Computed values

a free-standing (001) film of 12 cation layers cut from polar orthorhombic (Pca21) HfO2, polar axis c, with 1 × (OH⁻ added on the positive face and H⁺ added on the negative face) per 26 Å² cell; one-shot HSE06 on r2SCAN+rVV10 orbitals and geometries (remark: not checked against measurements; sensitive to the arrangement of H; the k-mesh can miss a band edge); electron affinity from the bulk CBM at the positive polar surface: 1.63 eV; Eea relative to the bulk conduction-band edge (negatively polarised face): 0.98 eV
a free-standing (001) film of 6 cation layers cut from monoclinic (P21/c) Hf0.5Zr0.5O2, Hf and Zr in alternate planes, with 1 NH3 taken up on each face per 27 Å² cell; r2SCAN+rVV10 (remark: not checked against measurements; sensitive to the arrangement of H; the k-mesh can miss a band edge); electron affinity Eea of the termination with the higher vacuum energy, using the bulk conduction band edge: 2.26 eV; bulk-referenced electron affinity (lower-vacuum-level side): 2.11 eV
free-standing (001) slab of monoclinic (P21/c) ZrO2 with 6 cation layers, 2 H2O adsorbed on each surface per 27 Å² cell; one-shot HSE06 on r2SCAN+rVV10 orbitals and geometries (remark: not checked against measurements; sensitive to the arrangement of H; the k-mesh can miss a band edge); electron affinity from the bulk CBM, averaged over both surfaces: 1.81 eV
a free-standing (100) film of 8 cation layers cut from rock salt (Fm-3m) MgO, 2×2 cell, with 2 NH3 taken up on each face per 35 Å² cell; one-shot HSE06 on r2SCAN+rVV10 orbitals and geometries (remark: not checked against measurements; sensitive to the arrangement of H; the k-mesh can miss a band edge); electron affinity from the bulk CBM, averaged over both surfaces: -2.26 eV
a free-standing (110) film of 12 cation layers cut from anatase (I41/amd) TiO2, with 1 H2O taken up on each face per 25 Å² cell; one-shot HSE06 on r2SCAN+rVV10 orbitals and geometries (remark: not checked against measurements; sensitive to the arrangement of H; one-shot gaps come out too wide in this compound; the k-mesh can miss a band edge); electron affinity from the bulk CBM, averaged over both surfaces: 4.50 eV